Calculated properties

Hg5Se2Te3 (space group I-4m2); Stillinger-Weber (force field); bulk modulus B0 46 GPa
hafnium zirconium niobium nitride HfZrNbN3 (space group P3m1); PET-OMat-S (machine-learned potential); bulk modulus B0 255 GPa
HgGeBi2 (space group P3m1); PET-MAD-S 1.6 (machine-learned potential); bulk modulus B0 39 GPa
tin arsenide Sn3As4 (space group P63/m); PET-OMat-S (machine-learned potential); bulk modulus B0 27 GPa
SrMgSe2 (space group R-3m); PBEsol+D3; bulk modulus B0 56 GPa
gallium vanadium carbide GaVC2 (space group R3m); PET-OMat-S (machine-learned potential); bulk modulus B0 155 GPa
titanium tin molybdenum sulfide Ti2SnMoS8 (space group C2/m); PET-MAD-S 1.6 (machine-learned potential); bulk modulus B0 37 GPa
zirconium molybdenum nitride ZrMo3N4 (space group Cmmm); PET-OMat-S (machine-learned potential); bulk modulus B0 290 GPa
L10 NiPt (space group P4/mmm); EAM (force field); bulk modulus B0 215 GPa
hafnium niobium oxide HfNbO4 (space group I-4m2); SevenNet-l3i5 (machine-learned potential); bulk modulus B0 175 GPa
Ga5P3AsSb (space group Cm); PET-OMAD-S (machine-learned potential); bulk modulus B0 67 GPa
InGa3Al2Sb6 (space group Cm); MACE-MPA-0 (machine-learned potential); bulk modulus B0 48 GPa
lanthanum lutetium aluminum oxide LaLuAl2O6 (space group P4/mmm); DFT (LDA); bulk modulus B0 228 GPa
yttrium indium aluminum nitride YIn2AlN4 (space group P2/m); r2SCAN+rVV10; bulk modulus B0 177 GPa
Zn6S2Se3Te (space group P3m1); MACE-MPA-0 (machine-learned potential); bulk modulus B0 56 GPa
cadmium mercury selenide CdHg2Se3 (space group P3m1); MACE-MPA-0 (machine-learned potential); bulk modulus B0 39 GPa
Fe3Cu5 (space group P4mm); MACE-MPA-0 (machine-learned potential); bulk modulus B0 131 GPa
ZnO (zinc oxide) (space group F-43m); PET-OMat-S (machine-learned potential); bulk modulus B0 128 GPa [observed: ZnO (zincite, P63mc): bulk modulus = 138.9 GPa (polycrystal, 298 K, isothermal, 99% dense, ultrasonic interferometry)]
Cd2HgS2Te (space group P3m1); DFT-PBE; bulk modulus B0 45 GPa
TaSiC2 (space group R3m); MACE-MPA-0 (machine-learned potential); bulk modulus B0 166 GPa
TaNbAsP (space group Imm2); PET-OMat-S (machine-learned potential); bulk modulus B0 181 GPa
TlAlPAs (space group R3m); PET-OMat-S (machine-learned potential); bulk modulus B0 56 GPa
NbC (niobium carbide) (space group P-6m2), in the NbN lattice; PET-OMAD-S (machine-learned potential); bulk modulus B0 335 GPa [observed: unstrained NbC (Fm-3m): bulk modulus = 296 GPa]
MgCu2-type ScAl2; DFT-PBEsol; bulk modulus B0 93 GPa